Computed values

compound  system  method  remark  result
α-quartz SiO2(0001) with 9.7 geminal silanols per nm²  C atom (in a molecule with no bond to the surface; bonded to 2 O and C) of intact adsorbed acetic acid, coverage 0.70 per nm²  PBEsol ΔSCF on r2SCAN+rVV10 geometries  not checked against measurements; less sure, as electrons probably drifted into a level that the hole pulls down  C 1s core-level shift with respect to C bound to 2 O and another C in gaseous AcOH 0.27 eV
vacant Ga site near the interface of pseudomorphic Al0.25Ga0.75N on GaN(0001)  4.2 Å inside GaN from its N-polar (000-1) interface with Al0.25Ga0.75N (interface 2), bonded to 4 N  HSE  one site in one model; the defect moves or rebonds away from this site; includes a wider rearrangement of the stack; this method missed its lab check; includes rebonding  vertical CTL from q = +4 to q = +3 with respect to the GaN VBM 1.23 eV; relaxation energy after the vertical transition from charge +4 to +3 1.07 eV; vertical CTL from q = +3 to q = +4 with respect to the GaN VBM -0.56 eV; relaxation energy after the vertical transition from charge +3 to +4 0.72 eV; ΔQ between the relaxed geometries of charge states +4 and +3 6.6 amu^½ Å
thermal ALD of W on W(110) from WCl6, then chd  doses: 10 Pa for 2 s then 100 Pa for 10 s, with 5 s purges, chd: 1,3-cyclohexadiene  a mean-field microkinetic model on RPBE//rev-vdW-DF2 (worse than guessing on published processes)  this model missed its lab check; no growth of W, with solid WCl2 favoured; that may be false, as this functional puts deposition too far uphill  net areal density of W atoms added per cycle at 100 °C 0.00 atoms/nm²; net areal density of W atoms added per cycle at 200 °C 0.00 atoms/nm²
a regular Si-Si bond with added 2 F near the interface of SiO2 on Si0.75Ge0.25(001) strained to Si  1.6 Å into the Si0.75Ge0.25 from interface 1  r²SCAN  one site in one model; shallow levels aren't counted; its depth differs with its charge  stable charge state across the Si0.75Ge0.25 band gap 0.00 e
B4 zinc monoxide  gallium incorporated on the zinc sublattice neighboring the oxygen vacancy, spin magnetic moments of 0 and 1 μB in charge states +3 and +2, respectively, metastable in charge state +2  DD-r2SCAN  one charge is never the lowest (negative U); the pair isn't bound at some charges; from an extrapolated curve; such values missed their lab check  relaxation energy in charge state +2, from the equilibrium geometry of charge state +3 1.00 eV; S (q = +2, from the q = +3 geometry) 53
amorphous gallium-zinc oxide (2:1 Ga:Zn)  14 non-hydroxyl O atoms (those within 4 Å of the defect) at interstitial H (charge -1; as a hydroxyl; nearest metals Ga at 2.4 Å, Zn at 2.4 Å, Zn at 2.5 Å, Ga at 3.0 Å and Ga at 3.4 Å)  r²SCAN  not checked against measurements; a learned potential made the glass; metals trap two of the electrons; includes a lasting rearrangement of the glass; without the cell's charged background, about 0.2 eV higher per unit of positive charge  initial-state ⟨E_B(defect) − E_B(no defect)⟩ for the O 1s level of the same atoms 0.09 eV
splitting of Si(CH3)(OH)2–OSiH3 (a cluster mimicking low-k organosilica) at the Si–O bond by OH⁻ under aqueous conditions  microsolvated by 2 extra waters, 1 mol/L etchant, associative route  ωB97M-V/C-PCM//B3LYP-D4  this method missed its lab check  ΔG‡(25 °C, largest rise from reactants or any earlier minimum) 47.9 kJ/mol; decadic logarithm of the Eyring–Polanyi rate per bond in s⁻¹ at 25 °C with etchant at 1 mol dm⁻³ 4.4
gaseous ZnEt(nBu)  name: butyl(ethyl)zinc  binary-encounter-Bethe (BEB) theory on Hartree-Fock orbitals with an ωB97M-V threshold  this method missed its lab check  maximum total ionisation cross section by electron impact 19.3 Å²
IrCl3 on NH/Ir(111) at a precoverage of 7.8 NH/nm²  1.03 nm² surface supercell  RPBE//rev-vdW-DF2  the same calculation in rev-vdW-DF2 missed its lab check on clean surfaces; the layer rearranges into a higher form than its reference, and a lower one may exist; an adsorbed state may be short-lived; it may split as it lands; the layer has a lower arrangement that the search missed  ΔΔE_ads vs. clean surface (positive = weaker binding) 0.70 eV
RuCp2 adsorbed on GaN(0001), with H on three in four of the top Ga atoms  coverage 0.95 per nm², intact  rev-vdW-DF2//r2SCAN+rVV10  not checked against measurements; the slab has an unscreened polarization field; a bond of the surface opens  adsorption energy (negative if bound) -0.71 eV
Ni(CH2CHCH2)2* + H* → Ni(CH2CHCH2)* + CH3CHCH2* on Al/Ni-terminated NiAl(110) with 10.7 H·nm⁻² preadsorbed  0.94 nm² surface supercell  harmonic transition-state theory on r2SCAN+rVV10//rev-vdW-DF2  the same calculation in rev-vdW-DF2 missed its lab check on clean surfaces' barriers; the layer rearranges into a higher form than its reference, and a lower one may exist; may be too fast, as any rise to the separated fragments isn't counted  log10 k_fwd (s⁻¹ per site, unit coverages) at 200 °C 2.6; log10 k_fwd (s⁻¹ per site, unit coverages) at 300 °C 4.6; log10 k_fwd (s⁻¹ per site, unit coverages) at 400 °C 6.0
a-In–Ga–Zn–O with cation ratio In:Ga:Zn = 3:1:1  O atom (bonded to 1 In, 1 Ga and 1 Zn; 3.96 Å from the defect) at an O vacancy holding one H (charge +1; as H on metal; the missing O was bonded to 3 In; nearest metals In at 2.0 Å, In at 2.1 Å, In at 2.3 Å, Zn at 2.8 Å and Ga at 3.3 Å)  r²SCAN  not checked against measurements; a learned potential made the glass; includes a lasting rearrangement of the glass; without the cell's charged background, about 0.2 eV higher per unit of positive charge; with the core hole its sign may differ  initial-state ΔBE(O 1s) vs. the O mean in the defect-free film 0.01 eV; O 1s BE shift (initial state only, same atom, defective minus pristine) 0.02 eV